crystal	space group	case	method	remark	result
TiTa2Nb3Ru6	I4mm	neutral tantalum monovacancy (next to 1 Nb, 8 Ru, 4 Ta and 1 Ti), supercell size: 24 atoms	r2SCAN meta-GGA	doubtful: the average over energy may be far from the value at the Fermi level itself, and can even change the other way	DOS within ~0.4 eV of EF 0.671 states/eV per atom
CoNiB	Fdd2	-	PET-OMat-S (machine-learned potential)	-	volume 9.4 Å³ per atom
SrRh2As2	P21/c	lanthanum substituting for strontium, on 1 of 8 sublattice sites	DFT-LDA	doubtful: it includes the strain energy of another functional's geometry	substitution energy -0.34 eV
Nb2W2S7Te	P3m1	antimony substituting for tungsten (site 2 of 2), on 1 of 6 sublattice sites	r²SCAN+D3(BJ)	-	substitution energy 4.26 eV